Calculated properties

When MnFeZn4 (Immm, No. 71) (+3.38% shear strain between [100] and [001]) is calculated with DFT-PBEsol, the mean distance to the closest neighbouring atom is 2.456 Å, the minimum first-shell distance around Zn is 2.373 Å and the d_max from Zn to its first coordination shell is 2.762 Å.

When TaRu3 (I4/mmm) (on the lattice of TaAl3) is calculated with DFT (r2SCAN), the mean distance to the closest neighbouring atom is 2.711 Å and the mean distance between the ruthenium site and the 12 closest atoms is 2.812 Å.

When InSH (Pm, No. 6) (+2% uniaxial strain along [001], other dimensions held) is calculated with HSE06+D3, the mean distance to the closest neighbouring atom is 1.928 Å, the minimum first-shell distance around S is 2.519 Å and the d_max from S to its first coordination shell is 2.529 Å.

When Mo2V2STe7 (P3m1, No. 156) (+1% uniaxial strain along [0001], other dimensions held) is calculated with rev-vdW-DF2, the mean distance to the closest neighbouring atom is 2.662 Å, the minimum first-shell distance around Mo is 2.726 Å and the d_max from Mo to its first coordination shell is 2.728 Å.

We ran hybrid DFT (HSE06) on AuVF6 (R-3) (+3% uniaxial strain along [0001], other dimensions held) and found that its mean distance to the closest neighbouring atom is 1.871 Å, its minimum first-shell distance around Au is 2.491 Å and its d_max from Au to its first coordination shell is 2.491 Å.

We ran DFT-PBEsol on CrPt2 (Cm, No. 8) (on the lattice of CrIr2) (remark: doubtful) and found that its mean distance to the closest neighbouring atom is 2.540 Å and its mean distance between the platinum site and the 12 closest atoms is 2.663 Å.

When MnAl (Pm-3m, No. 221) (+2.4% biaxial strain in the (001) plane, other dimensions held) is calculated with DFT-PBEsol, the mean distance to the closest neighbouring atom is 2.565 Å, the minimum first-shell distance around Al is 2.565 Å and the d_max from Al to its first coordination shell is 2.565 Å.

When LaPdPb (P-6m2, No. 187) (on the lattice of LaPdGa) is calculated with DFT (r2SCAN), the mean distance to the closest neighbouring atom is 2.807 Å and the mean distance between the lead site and the 3 closest atoms is 2.579 Å.

We ran r²SCAN+rVV10 on Al2SnGeSb2Te8 (Pm, No. 6) (on the lattice of Sc2SnGeSb2Te8) and found that its mean distance to the closest neighbouring atom is 2.898 Å and its mean distance between the aluminum site and the 6 closest atoms is 2.909 Å.

We ran DFT (r2SCAN) on Al3Sb2As (Cmcm, No. 63) (+2.4% uniaxial strain along [001], other dimensions held) and found that its mean distance to the closest neighbouring atom is 2.718 Å, its minimum first-shell distance around As is 2.618 Å and its d_max from As to its first coordination shell is 2.794 Å.

We ran DFT (r2SCAN) on MgBeGe2P4 (I-4, No. 82) (on the lattice of MgBeSi2P4) and found that its mean distance to the closest neighbouring atom is 2.239 Å and its mean distance between the germanium site and the 4 closest atoms is 2.304 Å.

We ran hybrid DFT (HSE06) on 2H-ScCuO2 (+3% shear strain between [11-20] and [1-100]) and found that its mean distance to the closest neighbouring atom is 1.904 Å, its minimum first-shell distance around O is 1.836 Å and its d_max from O to its first coordination shell is 1.836 Å.

We ran hybrid DFT (HSE06) on Cu2CdSiTe4 (Ama2, No. 40) (+2.25% shear strain between [100] and [010]) and found that its mean distance to the closest neighbouring atom is 2.589 Å, its minimum first-shell distance around Si is 2.536 Å and its d_max from Si to its first coordination shell is 2.555 Å.

We ran DFT (r2SCAN) on Hf4TiC5 (R-3m) (on the lattice of Ta4TiC5) and found that its mean distance to the closest neighbouring atom is 2.212 Å and its mean distance between the hafnium site and the 6 closest atoms is 2.235 Å.

We ran r²SCAN+D3(BJ) on AsCl5 (P21/c, No. 14) (on the lattice of SbCl5) and found that its mean distance to the closest neighbouring atom is 2.183 Å and its mean distance between the arsenic site and the 6 closest atoms is 2.389 Å.

We ran hybrid DFT (HSE06) on CsKSF6 (P312) (on the lattice of CsKSeF6) and found that its mean distance to the closest neighbouring atom is 2.083 Å and its mean distance between the sulfur site and the 6 closest atoms is 1.849 Å.

We ran r²SCAN+D3(BJ) on NiNO2F6 (Cmmm, No. 65) (on the lattice of PtNO2F6) and found that its mean distance to the closest neighbouring atom is 1.576 Å and its mean distance between the nickel site and the 6 closest atoms is 1.768 Å.

When CoRh2Se4 (C2/m, No. 12) (+3.6% shear strain between [001] and [010]) is calculated with DFT-PBEsol, the mean distance to the closest neighbouring atom is 2.418 Å, the minimum first-shell distance around Rh is 2.422 Å and the d_max from Rh to its first coordination shell is 2.740 Å.

When Ti3Au5 (P4/mmm, No. 123) (+2.25% shear strain between [001] and [100]) is calculated with DFT (r2SCAN), the mean distance to the closest neighbouring atom is 2.784 Å, the minimum first-shell distance around Ti is 2.778 Å and the d_max from Ti to its first coordination shell is 2.954 Å.

When δ-GaSe (P63mc) (+1.2% shear strain between [11-20] and [0001]) is calculated with HSE06+D3, the mean distance to the closest neighbouring atom is 2.454 Å, the minimum first-shell distance around Se is 2.457 Å and the d_max from Se to its first coordination shell is 2.458 Å.

When 1T-PtSe2 (+5.4% shear strain between [1-100] and [11-20]) is calculated with r²SCAN+D3(BJ), the mean distance to the closest neighbouring atom is 2.494 Å, the minimum first-shell distance around Se is 2.494 Å and the d_max from Se to its first coordination shell is 2.536 Å.

When ZnSe (P63mc, No. 186) (on the lattice of ZnS) is calculated with hybrid DFT (HSE06), the mean distance to the closest neighbouring atom is 2.349 Å and the mean distance between the selenium site and the 4 closest atoms is 2.349 Å.

We ran DFT (r2SCAN) on TiNiAl6 (C2, No. 5) (-2.4% uniaxial strain along [100], other dimensions held) and found that its mean distance to the closest neighbouring atom is 2.649 Å, its minimum first-shell distance around Al is 2.616 Å and its d_max from Al to its first coordination shell is 2.849 Å.

We ran DFT (r2SCAN) on La2V2B3 (C2/m, No. 12) (on the lattice of La2V2C3) and found that its mean distance to the closest neighbouring atom is 2.183 Å and its avg. 1NN shell distance (B site) is 2.027 Å.